r2SCAN meta-GGA run on ScOBr (space group Pmmn) finished: magnetic moment = 0.0 μ_B/atom
DFT (PBEsol) run on YCI (space group C2/m) finished: magnetic moment = 0.0 μ_B/atom